bilayer α-In2Se3 with oppositely polarized layers (tetrahedral sides inward) in AcBbA BcCaB registry (P = 0.5 GPa along the layer normal, ABC notation starting at the bottom, uppercase for anion sites) was studied in LDA (remark: not checked against measurements; a layer's own planes slip at some shifts, so it may keep its form only by symmetry), where its interlayer gap Δz between the interfacial atomic planes equals 2.811 angstrom, its Δφ (electrostatic potential in vacuum, above minus below) equals -15.8 mV, its interlayer C-mode frequency (rigid-layer approximation) equals 14.6 1/cm, its LB mode frequency (rigid-layer approximation) equals 25.4 1/cm and its atom-averaged electrostatic potential of the upper layer minus that of the lower layer equals -17.6 mV. Within dielectric-dependent r2SCAN hybrid on r2SCAN geometries, In on Si's site at the perfect screw dislocation in silicon (Si) in Fd-3m (Burgers vector 1/2⟨110⟩, line along ⟨110⟩, core structure: glide set, reconstructed with a double period, one defect per 15.4 Å of line) (remark: the same calculation in r2SCAN missed its lab check) is found to have a binding energy to the dislocation in charge state -1 (positive = attractive) of 0.53 eV. Within r²SCAN, an H atom (neighbours Zn at 1.75 Å (which has 3 O), In at 1.90 Å (5 O); nearest O at 2.61 and 2.67 Å) at an O vacancy holding two H (charge 0; as two H on metals; the missing O was bonded to 2 In, 1 Ga and 1 Zn; nearest metals Ga at 2.0 Å, In at 2.4 Å, Zn at 2.4 Å, In at 2.5 Å and In at 3.2 Å) in amorphous InGaZnO_x (In/Ga/Zn molar ratio 4/1/1) (remark: such values missed their lab check, which had only other elements; a learned potential made the glass) is found to have a NQCC C_Q for ²H of 0.065 MHz and an electric-field-gradient (EFG) asymmetry η of 0.07. Within LC-ωPBE-D3(BJ)/SMD//B3LYP-D4, the Si-F cleavage reaction between the OH⁻ anion and halogen-etched silicon in aqueous media (cluster model: SiH(SiH3)2-F) (3 extra explicit H2O, [etchant] = 1 M, associative pathway) (remark: this method missed its lab check; in ωB97M-V/SMD it lies below a neighboring minimum, so is no barrier from that side) is found to have a first transition-state Gibbs energy referenced to infinitely separated reactants (silicon–oxygen bond formation and 2 hydrogen transfers, 25 °C) of 33.6 kJ mol⁻¹. Within ωB97M-V//ωB97X-D3(BJ), the gas-phase ion-pair formation e⁻ + Ni(CO)3(NCMe) → Ni(CO)3⁻ + MeCN⁺ + e⁻ (NCMe: acetonitrile) (remark: not checked against measurements; the double hybrid and the other functionals disagree) is found to have a thermodynamic threshold energy at 0 K of 11.49 eV. LaPt in Cmcm was studied in RPBE + Boltzmann transport (remark: the same calculation in r2SCAN missed its lab check), where its ρa(673 K), phonon-limited equals 41.9 micro-ohm cm, its ρph along the b axis at 673 K equals 54.7 micro-ohm cm, its ρph along the c axis at 673 K equals 30.3 micro-ohm cm and its direction-averaged phonon-limited resistivity at 673 K equals 39.9 micro-ohm cm. Within DD-r2SCAN, a C interstitial defect in monoclinic hafnium oxide (total magnetic moment 1 μB for q = +3 and 0 μB for q = +2, metastable configuration at q = +2) (remark: one charge is never the lowest (negative U); such barriers missed their lab check, and real ones can be far lower) is found to have a height of the crossing point above the initial-state minimum in the configuration coordinate diagram, electron capture at q = +3 of 0.65 eV and a Marcus-theory energy barrier to electron capture, initial charge +3 of 0.38 eV. Within PBEsol, wurtzite Al0.67Sc0.33N with 8.33% Y on the cation sublattice ((0001) film, -3% epitaxial strain, one Al28Sc16Y4N48 SQS supercell, single-domain state) (remark: the same calculation in r2SCAN+rVV10 missed its lab check) is found to have an effective thin-film piezoelectric coefficient d33,f (substrate-clamped, along the surface normal) of 7.88 pm/V. Within r2SCAN+SOC, LaNi2In in Pmma (DFT-r2SCAN optimised structure, b0 < a0 < c0) is found to have a product of bulk resistivity and electron mean free path for current along a, with constant mean free path of 17.5 ×10⁻¹⁶ Ω m², a ρ₀λ product along b (constant mean free path approximation) of 15.7 ×10⁻¹⁶ Ω m², a resistivity–mean free path product for transport along c, constant-λ approximation of 21.4 ×10⁻¹⁶ Ω m² and a resistivity scaling figure of merit ρλ (constant-λ approximation, from orientation-averaged σ) of 17.9 ×10⁻¹⁶ Ω m². Mo(CO)6 adsorbed on a full inhibitor layer of trimethoxy(phenyl)silane (bound by SiPh(OMe)3 → SiC9H13O3* + ½ H2; 1.3 per nm²), less one molecule per cell, on bare Mo(110) (1.54 nm² cell, gas at 10 Pa) was studied in transition-state theory on optB88-vdW//r2SCAN+rVV10 (remark: not checked against measurements; the adsorbed molecule has taken so much charge that it has all but reacted; with estimated vibrations), where its log10 of the equilibrium fractional coverage by the intact molecule at 250 °C, ignoring reactions equals 0.0. Within r²SCAN, antimony impurity at the CSL Σ9 (221)[1-10] symmetric tilt boundary in fcc copper (solute on the Cu site 2.2 Å away from the interface plane, boundary area of 0.77 nm² per solute atom) (remark: this method missed its lab check) is found to have an E_seg relative to a substitutional site in bulk Cu (negative if bound) of -0.25 eV. Within r2SCAN + Boltzmann transport, fcc iridium (111) surface with 7.8 hydrogen atoms per square nanometer, deposited at random sites and annealed (2 structures sampled and averaged, surface repeat unit of 102 Å²) (remark: this method missed its lab check) is found to have a drift-momentum loss fraction 1 − p on electron scattering (specular = 0) of 0.790 and a one surface's contribution to (ρ − ρ0)d in a thick film of 4.63 μΩ cm nm. Within r2SCAN-D4//ωB97X-D3(BJ), the loss of Br⁻ from HfCl2Br2 on gas-phase electron attachment to leave neutral HfCl2Br (remark: not checked against measurements) is found to have a thermodynamic threshold energy at 0 K of 1.24 eV. An N atom (in C6H18HfN3OZn; bonded to 2 C, Zn and Hf) of the adsorbed product of the step Zn-O-H* + Hf(NMe2)4 → Zn-O-Hf(NMe2)3* + HNMe2 (earlier: ZnMe2 binds at O-H and loses Me as CH4, then H2O replaces the grafted group's Me with OH, releasing CH4) on (101) surface of α-cristobalite SiO2 with a single-silanol density of 4.9 nm⁻² (adsorbate coverage of 0.61 per nm²) was studied in r2SCAN ΔSCF on r2SCAN+rVV10 geometries (remark: its lab check passed, but had no case like this; the product may have lower forms), where its N 1s BE (vs. E_vac of the adsorbate-free surface, one-point calibration to experiment) equals 404.30 eV. Within HSE06 on r2SCAN geometries, a Ga atom (bonded to 4 O at 1.83 to 1.87 Å) in amorphous InGaZnO_x (In/Ga/Zn molar ratio 2/1/2) (undefected host, quenched structure no. 3) (remark: such values missed their lab check; a learned potential made the glass; the sign means little, as η is near 1) is found to have a ⁷¹Ga QCC (C_Q) of -9.4 MHz. thermal atomic layer deposition of RuAl from RuF5 followed by Al(CH3)3 on the Al-terminated RuAl(100) surface (doses: 10 Pa for 2 s then 100 Pa for 10 s, with 5 s purges) was studied in a mean-field microkinetic model on r2SCAN+rVV10//rev-vdW-DF2 (worse than guessing on published processes) (remark: this model missed its lab check; saturation is unsure, as dense layers rebuild the surface; no growth of RuAl, with solid AlF3 favoured; that may be false, as this functional puts deposition too far uphill; the co-reactant alone keeps depositing its own metal; not yet steady; a gap in growth may be false, as a full layer can jam in the model), where its net GPC (Al, 400 °C) equals -0.028 atoms/nm² and its net GPC (Ru, 400 °C) equals 0.00 atoms/nm². Within CCSD(T)//ωB97X-D3(BJ), bond scission in a free RhBr(CO) molecule to form RhBr and CO (remark: not checked against measurements) is found to have a ΔE_diss(0 K) of 1.87 eV. a free-standing (100) film of 3 cation layers cut from body-centred tetragonal (P42/mnm) GaN (indexed with a = 5.5 Å, b = 5.5 Å, c = 3.2 Å, no adsorbates) was studied in r2SCAN+rVV10 (remark: not checked against measurements), where its tensile surface stress along the 3.19 Å in-plane lattice vector (compression negative) equals -1.47 N/m, its surface stress f⊥ (perpendicular to the 3.19 Å cell edge, positive for tension) equals -1.52 N/m and its abs. shear surface stress (along the 3.19 Å cell axis) equals 0.00 N/m. Within one-shot HSE06 on r2SCAN+rVV10 orbitals and geometries, a substrate-free ZrO2 film 8 cation layers thick, cut parallel to the (-101) plane of the monoclinic P21/c crystal (surface substitution 3 O → 2 N, coverage 1 per 35 Å² on each side) (remark: not checked against measurements; the k-mesh can miss a band edge) is found to have an electron affinity (EA) based on the bulk conduction band edge, averaged over the top and bottom surfaces of 2.33 eV. Within LAK on r2SCAN geometries, an O atom (bonded to 1 In and 2 Zn; 3.09 Å from the defect) at an O vacancy holding one H (charge -1; as H on metal; the missing O was bonded to 2 Ga and 1 Zn; nearest metals Ga at 1.8 Å, Zn at 2.0 Å, Ga at 2.8 Å, Zn at 3.1 Å and Zn at 3.6 Å) in low-density amorphous structure of InGaZnO4 at 5.24 grams per cubic centimetre (remark: such values missed their lab check; a learned potential made the glass; it may ionize in a larger cell; metals trap two of the electrons, and in HSE06 such forms are almost never as stable as charge +1) is found to have an electric quadrupole coupling constant C_Q of the O-17 nucleus of 3.52 MHz. gaseous PtO3 (name: platinum trioxide) was studied in r2SCAN-D4//ωB97X-D3(BJ) (remark: not checked against measurements), where its vertical EA equals 2.62 eV, its AEA equals 2.90 eV and its E(neutral) − E(anion) at the anion's equilibrium geometry equals 2.98 eV. splitting of CHCC* into co-products CH* and C2* on the (10-15) face of ruthenium was studied in harmonic transition-state theory on RPBE//rev-vdW-DF2, where its log10 of the rate constant of the forward reaction in s⁻¹ at 200 °C equals 0.7, its log10 of the rate constant of the forward reaction in s⁻¹ at 300 °C equals 2.9, its log10 of the rate constant of the forward reaction in s⁻¹ at 400 °C equals 4.4 and its 300 °C reverse rate constant per site at unit coverages, log10(k/s⁻¹) equals -1.5. Within LAK on r2SCAN geometries, an In atom (bonded to 6 O; to 5 O without the defect; 2.70 Å from the defect) at interstitial H (charge +1; as a hydroxyl; nearest metals In at 2.7 Å, Ga at 2.7 Å, In at 2.7 Å, Ga at 2.8 Å and In at 2.9 Å) in amorphous indium gallium oxide with an atomic In:Ga ratio of 1:1 (remark: such values missed their lab check, which had only other elements; a learned potential made the glass; includes a lasting rearrangement of the glass) is found to have a C_Q (e²qQ/h) of ¹¹⁵In of -163 MHz. Within unimolecular rate theory on ωB97M-V//PBE0-D3(BJ), gaseous Ni(CH2CHCH2)2 (10 Pa in 100 Pa of N2) (remark: this method missed its lab check on main-group rates; the fastest channel needs a change of spin, so may be far slower) is found to have a log10(k_max / s⁻¹) for total one-step unimolecular decomposition at 100 °C, with k_max an upper bound of -16.4, a log10(k_max / s⁻¹) for total one-step unimolecular decomposition at 200 °C, with k_max an upper bound of -9.1, a log10(k_max / s⁻¹) for total one-step unimolecular decomposition at 300 °C, with k_max an upper bound of -4.4, a log10(k_max / s⁻¹) for total one-step unimolecular decomposition at 400 °C, with k_max an upper bound of -1.2 and a temperature at which the maximum estimate of the total one-step unimolecular dissociation rate reaches 0.01 s⁻¹ of 370 °C.